- FePtCo2Pd8 in Pm: PBEsol average distance from Pd to its 12 nearest neighbors 2.702 angstrom